When a surface Ti atom (bonded to 4 O, and to O of the adsorbate; 1.5 Å below the adsorbate-free surface's top heavy atom) beside the adsorbed product of the step OH* + CF3COOH → O2CCF3* + H2O on hydroxylated anatase TiO2(001), with 4.7 terminal OH per nm² (coverage 0.78 per nm²) is calculated with r²SCAN on r²SCAN+rVV10 geometries (remark: the real surface's full reconstruction is left out; the product may have lower forms), the ground-state partial charge on Ti from Bader analysis is 2.30 e and the Ti Bader charge (core-hole state, incl. hole charge) is 2.09 e. We ran LAK on r²SCAN geometries on an O atom (neighbours In at 2.09 Å (which has 5 O), In at 2.20 Å (5 O), In at 2.23 Å (6 O), In at 2.30 Å (6 O); 2.4 Å from the defect) at an O vacancy (charge +1; the missing O was bonded to 2 In and 2 Ga; nearest metals Ga at 1.9 Å, In at 2.1 Å, Ga at 2.5 Å, In at 2.6 Å and Ga at 3.4 Å) in amorphous InGaZnO4 of low density (5.53 g/cm³) (remark: a learned potential made the glass; this form is never the stable one in HSE06) and found that its s-like net spin within the atom's PAW radius is 0.007 electrons and its l = 1 projected spin population in the atom's PAW augmentation sphere is 0.046 electrons. When gaseous RhO3⁻ (anion of: rhodium trioxide) is calculated with ωB97M-V//ωB97X-D3(BJ), the lowest-energy spin multiplicity is 3. We ran HSE06-D3//r²SCAN+rVV10 on B2H6 on β-Si3N4(0001) with 6.0 F and 6.0 NH per nm² (0.67 intact molecules per nm²) (remark: not checked against measurements) and found that its adsorption energy (negative if bound) is -0.31 eV. When an In atom (with a share of the trapped electrons; neighbours O at 2.07, 2.14 and 2.23 Å; nearest metal Zn at 2.59 Å; 2.91 Å from the defect) at interstitial H (charge -1; as a hydroxyl; nearest metals Zn at 2.4 Å, Zn at 2.7 Å, In at 2.7 Å, In at 2.7 Å and In at 2.8 Å) in amorphous oxide with a metal composition of In:Ga:Zn = 1:3:6 is calculated with LAK on r²SCAN geometries (remark: such values missed their lab check, which had only other elements; a learned potential made the glass; metals trap two of the electrons, and in HSE06 such forms are almost never as stable as charge +1; includes a lasting rearrangement of the glass), the quadrupole coupling constant C_Q of ¹¹⁵In is 300 MHz and the electric-field-gradient (EFG) asymmetry η is 0.80. We ran RPBE ΔSCF on r²SCAN+rVV10 geometries on a C atom (in C5H5Mg; bonded to H, 2 C and Mg; one of 5 alike) of reacted MgCp2 (split into C5H5Mg (on Rh) and C5H5 (on Rh)) on clean Rh(111) (coverage 1.01 × 10¹⁴ cm⁻²) (remark: not checked against measurements; other products may be lower; a charge-transfer final state, so the main line may lie higher) and found that its core-level C 1s binding-energy shift (relative to C bonded to H, 2 C and Mg in gaseous MgCp2, after adding the adsorbate-free surface's work function) is -0.76 eV. When a C atom (bonded to 3 H and N; one of 2 alike) of intact adsorbed 1,3-dimethylimidazol-2-ylidene on amorphous HfO2 with 6.7 OH groups/nm² (coverage 0.84 × 10¹⁴ cm⁻²) is calculated with r²SCAN ΔSCF on r²SCAN+rVV10 geometries (remark: its lab check passed, but had no case like this; one small patch, and a learned potential made the glass), the binding energy Eb of the carbon 1s level with respect to the vacuum level of the surface without adsorbates (calibrated to one measured line) is 290.98 eV. When the 180° domain wall on (110) in tetragonal PbTiO3 (with a and b clamped to SrTiO3) is calculated with PBEsol (remark: the same calculation in r2SCAN+rVV10 missed its lab check), the wall width 2ξ of a tanh profile is 2.9 Å. When the reaction C2H4(a) → CH2CH(a) + H(a) on Al-terminated γ-TiAl(110) is calculated with r²SCAN+rVV10//rev-vdW-DF2 (remark: the same calculation in rev-vdW-DF2 missed its lab check; the slab's lower magnetic state isn't used), the intrinsic activation energy of the surface step, from the adsorbed reactant is 0.39 eV and the ETS relative to the gas-phase reactant is -0.03 eV. We ran r²SCAN-D4/SMD//B3LYP-D4 on H3PO4 attack on the germanium model cluster Ge(GeH3)(OH)2-GeH3 with Ge–Ge bond rupture in aqueous solution (microsolvated by 3 extra waters, 1 mol/L etchant, direct reaction without forming an adduct, not the most favorable path found) (remark: this method missed its lab check; ωB97M-V's barriers for Ge and SiGe are far above those from measured etch rates) and found that its activation free energy at 25 °C (largest rise from the reactants or any earlier minimum) is 134.2 kJ mol⁻¹. When the gas-phase dissociation Si(CH2Ph)(OMe)3 → Si(OMe)3 + CH2Ph is calculated with B2GP-PLYP-D3(BJ)//ωB97X-D3(BJ) (remark: not checked against measurements; spin-contaminated), the energy required to break the bond at T = 0 K is 3.74 eV. When CH3O on EtCp-precovered Ru(0001) (1.9 EtCp/nm²) (cell cross-section 1.59 nm^2) is calculated with optB88-vdW//rev-vdW-DF2 (remark: the same calculation in rev-vdW-DF2 missed its lab check on clean surfaces; the clean surface's cell may differ in width), the change in E_ads with respect to the pristine surface (positive = less strongly bound) is 0.13 eV. When tricarbonyl(trimethylenemethane)ruthenium adsorbed on a full inhibitor layer of iodoethane (bound by EtI → C2H5* + I*; 2.7 per nm²), less one molecule per cell, on clean Cu(111) (simulation cell cross-section 1.48 nm²) is calculated with optB88-vdW//r²SCAN+rVV10 (remark: not checked against measurements), the molecular adsorption energy, E(surface + molecule) − E(surface) − E(molecule) is -0.84 eV. We ran B2GP-PLYP-D3(BJ)//ωB97X-D3(BJ) on gaseous Ti(NMe2)2(OH)2 (name: bis(dimethylamido)dihydroxotitanium) (remark: not checked against measurements) and found that its IE_v is 7.92 eV, its adiabatic electron affinity (AEA) is 0.16 eV and its E(neutral) − E(anion) at the anion's equilibrium geometry is 0.69 eV. When a Si dangling bond (backed by two O and one Ge) with added OH near the interface of SiO2 on Ge(001) (z = 1.1 Å into amorphous SiO2, with z = 0 at interface 2) is calculated with HISS (remark: one site in one model; a nearby site is lower; a lower state of another sort isn't counted; the site was built around H, so may be tight; a lower structure may be missing; not checked against measurements), the binding energy with respect to a gas-phase OH radical, positive when bound, with charge q = 0 before and after is 5.65 eV. When a C atom (bonded to H, 2 C and Hf; one of 5 alike) of intact adsorbed HfCp(NMe2)3 on bare NiAl (110) substrate (coverage 1.08 × 10¹⁴ cm⁻²) is calculated with r²SCAN ΔSCF on r²SCAN+rVV10 geometries (remark: its lab check passed, but had no case like this; the hole is probably overscreened in this small cell; a charge-transfer final state, so the main line may lie higher), the binding energy Eb of the carbon 1s level with respect to the Fermi energy after calibration to one experimental line is 285.44 eV. When an In atom (neighbours O at 2.13, 2.14, 2.16, 2.19, 2.25 and 2.39 Å; nearest metal In at 2.98 Å; 5.56 Å from the defect) at an O vacancy holding one H (charge 0; as H on metal; the missing O was bonded to 1 In and 2 Zn; nearest metals Zn at 1.8 Å, Zn at 2.2 Å, Zn at 2.8 Å, In at 3.0 Å and Zn at 3.3 Å) in amorphous oxide with a metal composition of In:Ga:Zn = 1:1:2 is calculated with r2SCAN (remark: not checked against measurements; a learned potential made the glass; it may ionize in a larger cell; this method's Ga and In couplings were 30 to 70% too small in two measured radicals; the isotropic part lacks core polarization; this form is never the stable one in HSE06), the ¹¹⁵In Fermi contact hyperfine coupling is 207 MHz, the ¹¹⁵In hyperfine coupling tensor principal component (smallest in magnitude) is 204 MHz, the ¹¹⁵In hyperfine interaction along the principal axis of second-strongest coupling is 204 MHz and the largest-magnitude eigenvalue of the In-115 hyperfine matrix is 213 MHz. We ran r²SCAN-D4//ωB97X-D3(BJ) on the gas-phase dissociative ionization e⁻ + As(OMe)3 → As(OMe)2⁺ + OCH3 + 2 e⁻ (remark: not checked against measurements) and found that its 0 K thermochemical threshold energy is 10.04 eV. When the gas-phase reaction [Lu(NEt2)3]2 → 2 Lu(NEt2)3 is calculated with a collision-limit estimate on r²SCAN-D4//PBE0-D3(BJ) (remark: not checked against measurements), the log10 of the upper limit to the high-pressure-limit rate constant (s⁻¹) at 200 °C is -3.2, the log10 of the upper limit to the high-pressure-limit rate constant (s⁻¹) at 300 °C is 1.1 and the log10 of the upper limit to the high-pressure-limit rate constant (s⁻¹) at 400 °C is 4.2. We ran rev-vdW-DF2 on atomic Cl adsorbed on Si-terminated Mo5Si3(110) (remark: this method missed its lab check) and found that its adsorption energy E_ads (negative = bound) is -3.89 eV and its formation energy with HCl(g) and H2(g) as reference states is -1.61 eV. When the (10-10)-plane 180° domain wall of wz-ZnO (zigzag inversion domain boundary IDB*) is calculated with r²SCAN+rVV10, the mean bond distance around Zn atoms in the domain interior is 1.967 Å, the avg. Zn bond length, DW region is 1.965 Å and the mean zinc bond length at the transition state of the moving domain wall is 1.959 Å. When H_i in a-In-Ga-Zn-O (In:Ga:Zn = 2:1:2) is calculated with DD-PBE0 (remark: a learned potential made the glass; not checked against measurements; some of its traps are shallow in r2SCAN, and may ionise in a larger cell), the standard deviation among sites of the energy of the hydroxyl form with two neighbouring trapped electrons minus that of the hydride form in the -1 charge state is 0.34 eV. We ran PBEsol + a Boltzmann size-effect model on YNi2Ge2 (I4/mmm, No. 139) (grain-boundary-free, perfectly rough surfaces (p = 0), orientationally averaged) (remark: not checked against measurements; its bulk resistivity comes from a calculation that missed its lab check) and found that its electrical resistivity at T = 295 K for a square cross-section interconnect line with 5 nm width is 48.5 micro-ohm cm, its electrical resistivity at T = 295 K for a square cross-section interconnect line with 10 nm width is 36.4 micro-ohm cm, its electrical resistivity at T = 295 K for a square cross-section interconnect line with 20 nm width is 30.2 micro-ohm cm and its electrical resistivity at T = 295 K for a square cross-section interconnect line with 50 nm width is 26.6 micro-ohm cm. When wurtzite Zn0.67Mg0.33O with Al on 4.17% of the cation sites and compensating vacancies on 2.08% of the cation sites (stress-free, one quasi-random Zn29Mg16Al2O48 cell) is calculated with HSE06 (remark: not checked against measurements), the lattice constant a is 3.249 Å and the c-axis lattice parameter is 5.172 Å.